Computed values

| Crystal | Case | Theory | Remark | Result |
|---|---|---|---|---|
| F-Si(100) surface (2×1, 1 F on each dimer atom) | etch step (*Si)2(*SiF)SiF + HCl(g) → (*Si)2SiClF + *SiHF (HCl breaking the Si-Si dimer bond), simulation cell of 1.18 nm² | RPBE//r2SCAN+rVV10 | not checked against measurements | adsorption energy of the pre-reaction complex (negative if exothermic) 0.16 eV; product energy relative to the separated reactants -0.37 eV |
| polar orthorhombic (Pca21) ZrO2 with uncompensated vacancies on 1.56% of the O sites | (001) film at +2% biaxial strain, Zr32O63 cell, single domain, axis 1 the long one and 3 along the polarization as counted from fluorite | LDA | not checked against measurements | elastic constant C11 319 GPa; elastic constant C22 363 GPa; elastic constant C33 313 GPa; elastic constant C23 109 GPa; elastic constant C13 95 GPa; elastic constant C12 111 GPa |
| loss of one Br atom from adsorbed SiBr2Cl2 to the surface, forming SiBrCl2* and Br*, on Si-terminated TiSi2 (C54) (111) | - | harmonic transition-state theory on optB88-vdW//rev-vdW-DF2 | the same calculation in rev-vdW-DF2 missed its lab check on barriers | log10(k1/s⁻¹), forward step, T = 200 °C 8.0; log10(k1/s⁻¹), forward step, T = 300 °C 8.8; log10(k1/s⁻¹), forward step, T = 400 °C 9.4; log10 of the reverse rate coefficient in s⁻¹ per surface site at 300 °C, for unit coverages of the reacting species 0.6; log10 of the reactive uptake coefficient per gas-surface collision at T = 300 °C -3.7 |
| C dangling bond (backed by three Si) near the interface of nitrided SiO2 on 4H-SiC(11-20) | d = 0.8 Å into 4H-SiC from interface 2 | HSE06 | one site in one model; shallow levels aren't counted | equilibrium charge state for EF = E_VBM of 4H-SiC 0.00 e; defect charge state with the Fermi level at the conduction band edge of 4H-SiC -1 e |